| Crystal | Space group | Case | Method | Remark | Result |
|---|---|---|---|---|---|
| MgPbSSe(11-20) slab | P-6m2 | thickness t = 4.0 Å | HSE06 | - | mean nearest-neighbour (NN) spacing 2.617 angstrom; height difference between the highest and lowest nuclei in the film 2.159 angstrom; smallest interatomic separation 2.510 angstrom |
| RuNiCu(010) slab | Imm2 | thickness t = 7.2 Å | PBEsol | - | workfunction 5.10 eV |
| CaAl2Si2-type BaMg2As2(11-20) slab | - | thickness t = 13.4 Å | PBEsol | - | E_vac − E_VBM 4.09 eV |
| RuNi2Cu2 | R-3m | - | LDA | - | density of states within about 0.2 eV of the Fermi energy 0.881 states/eV per atom |
| Fe2Co2PtNi | P-3m1 | - | r2SCAN | - | lattice parameter along the a axis 4.074 angstrom; lattice parameter c 5.052 angstrom; crystallographic density D_x 11.05 g/cm3; mean nearest-neighbour (NN) spacing 2.454 angstrom; smallest interatomic separation 2.418 angstrom |
| SrRhAs(001) slab | P213 | thickness t = 9.7 Å | HSE06 | - | calculated electronic band gap 0.00 eV |
| Sn4Hg2S3Te3 | Pm | - | HSE06 | - | strong-absorption onset (α = 10 μm⁻¹) 1.587 eV; spectral reflectance at 589 nm 47.86 %; refractive index at 589 nm 4.456; extinction coefficient at 589 nm 2.103; refractive index at 193 nm 1.321; extinction coefficient at 193 nm 1.792 |
| TiAg4(100) slab | I4/m | thickness t = 12.8 Å | r2SCAN+SOC | - | workfunction 4.34 eV |
| Co4PdNi(11-20) slab | P3m1 | thickness t = 7.6 Å | HSE06 | - | calculated electronic band gap 0.00 eV |
| BaLaMg5Si3 | Imm2 | - | r2SCAN | - | formation enthalpy -0.35 eV per atom |
| IrIn2O6(001) slab | P42/mnm | thickness t = 14.7 Å | LDA | - | density of states within about 0.2 eV of the Fermi energy 0.679 states/eV per atom; max. atomic spin moment m_s 0.001 μ_B |
| V4MoMn5 | P4/mmm | - | PBEsol | - | density of states within about 0.2 eV of the Fermi energy 0.513 states/eV per atom |
| ZnAlGaSe2S2 | P222 | - | PBEsol | - | Al–neighbour distance averaged over the 4 closest atoms 2.344 angstrom |
| InSbSe | Pm | sheet, 2 layers | GAM | doubtful | electron affinity (EA) 3.63 eV |
| Ni2AuInSb(11-20) slab | P3m1 | thickness t = 4.2 Å | HSE06 | - | calculated electronic band gap 0.00 eV |
| ScTaN2 | P63/mmc | - | r2SCAN | - | atomic volume 10.8 Å^3/atom |